First-principles data

reaction Ru(EtCp)2* → Ru(cyclo[C(CHCH3)CHCHCHCH])(EtCp)* + H* on Ru(10-11) by harmonic transition-state theory on optB88-vdW//rev-vdW-DF2 (remark: the same calculation in rev-vdW-DF2 missed its lab check on barriers) -> log10 of the forward rate constant in s⁻¹ (200 °C) 8.8, log10 of the forward rate constant in s⁻¹ (300 °C) 9.5, log10 of the forward rate constant in s⁻¹ (400 °C) 10.0, log10 of the backward rate constant in s⁻¹ (300 °C, per site at unit coverages) -15.0, log10 of the reaction probability per collision from the gas (300 °C) 0.0
bond scission of adsorbed COH that gives CO* and H* on molybdenum (110) by harmonic transition-state theory on r2SCAN+rVV10//rev-vdW-DF2 (remark: the same calculation in rev-vdW-DF2 missed its lab check on barriers) -> log10 of the forward rate constant in s⁻¹ (200 °C) 4.7, log10 of the forward rate constant in s⁻¹ (300 °C) 6.2, log10 of the forward rate constant in s⁻¹ (400 °C) 7.2, log10 of the backward rate constant in s⁻¹ (300 °C, per site at unit coverages) -2.9